First-principles data

At the DFT (LDA) level, the yttrium bromide YBr (space group P-3m1, trigonal) shows a mean density of states in a window of roughly ±0.4 eV centred on E_F of 0.966 states/eV per atom.